MeSH adsorbed on dried amorphous SiO2, with strained, exposed Si and 1.4 free OH per nm², coverage 0.69 per nm², intact / rev-vdW-DF2//r2SCAN+rVV10 (remark: the same calculation in r2SCAN+rVV10 missed its lab check; one small patch, and a learned potential made the glass; the surface is metastable, as it has a lower form) / adsorption energy (negative if bound) -0.93 eV
bare copper(111), reaction HfI4 → HfI3* + I*, A = 0.88 nm², P = 10 Pa / transition-state theory on rev-vdW-DF2//r2SCAN+rVV10 (remark: this method missed its lab check on sticking probabilities) / Arrhenius activation energy of the reaction from the adsorbed state at 250 °C 0.16 eV / log10(k/s⁻¹) from the adsorbed state at 250 °C 10.8 / log10 of the backward rate constant (s⁻¹) at 250 °C 10.7 / log10 of the gross forward rate per site in s⁻¹ at 250 °C, not corrected for the reverse reaction 3.9